Computed values

GGA-PBEsol gives Sr2LiSi (Amm2) a density of states within about 0.2 eV of the Fermi level of 0.754 states/eV per atom, a mean Fermi velocity of 2.560 10⁵ m/s, a shear modulus (Hill average) of 13.77 GPa, a Young's modulus (Hill average) of 35.11 GPa, a Drude plasma energy (mean over directions) of 2.397 eV and a resistivity times mean free path, ρλ (mean over directions) of 25.36 10⁻¹⁶ Ω m².

HSE gives TiNb2Mo3 (Cmm2) (+3.6% biaxial strain in the (100) plane, other dimensions held) a density of states within about 0.2 eV of the Fermi level of 0.832 states/eV per atom, an energy relative to the unstrained cell of 57.06 meV/atom and a mean in-plane stress, positive in tension of 14.18 GPa.

r²SCAN gives Hg5S3SeTe (R3m) a formation energy of -0.20 eV per atom.

rVV10 gives Sb2S3 (P21/c) (+1.6% biaxial strain in (010), no Poisson relaxation) (remark: without LO-TO splitting) a highest zone-center phonon frequency of 318 cm⁻¹.

HSE gives Zn5S2SeTe2 (Cm) (+2% biaxial strain in (001), no Poisson relaxation) (remark: without LO-TO splitting) a highest zone-center phonon frequency of 292 cm⁻¹.

GGA-PBEsol gives W4Mo3 (R3m) a lowest optical phonon at the zone centre (negative if imaginary) of 140.3 cm⁻¹, a resistivity from phonons at 300 K (in the basal plane) of 5.927 μΩ cm, a resistivity from phonons at 300 K (along c) of 5.854 μΩ cm, an electron-phonon coupling constant λ of 0.334 and an electrons' mean free path at 300 K of 14.27 nm.

r2SCAN+D3(BJ) predicts that Ga5InSe5S (Cm) (3 GPa) has a longest distance from Se to its first shell of neighbours of 2.608 Å and a change in volume of -7.534 %.

GGA-PBEsol predicts that Al4Ni3Fe (P4/mmm) (+2.4% biaxial strain in (100), no Poisson relaxation) (remark: without LO-TO splitting) has a highest zone-center phonon frequency of 338 cm⁻¹.

optB88-vdW predicts that NbBSe (R-3m) (ε_[1-100] = +0.75%, uniaxial) has a calculated band gap of 0.00 eV.

r²SCAN predicts that In5Mg3Pt4 (P-43m) (remark: without LO-TO splitting) has a highest zone-center phonon frequency of 239 cm⁻¹.

GGA-PBEsol predicts that InY3O6 (R3) has a static dielectric constant of 15.3.

GGA-PBEsol gives Si7C (P-4m2) (under biaxial strain of +1% in the (001) plane) a density of states within about 0.2 eV of the Fermi level of 0.056 states/eV per atom, an energy relative to the unstrained cell of 1.975 meV/atom and a mean in-plane stress, positive in tension of 1.850 GPa.

GGA-PBEsol gives CaCs2GeCl6 (Fm-3m) a mean electronic relative permittivity of 3.413, a long-wavelength refractive index (mean over directions) of 1.847 and a birefringence (extraordinary less ordinary index) of 0.000.

r²SCAN gives CaZrN2 (R-3m) (-0.5% biaxial strain in the (0001) plane) a volume of 13.2 Å³ per atom.

PET-OMat-S (machine-learned potential) predicts that LiNaCs2S2 (P-4m2) has a formation energy of -1.11 eV per atom.

HSE predicts that Sc2CuSi2 (P4/mbm) (on the lattice of Sc2AgSi2) has a density of states within about 0.2 eV of the Fermi level of 0.398 states/eV per atom.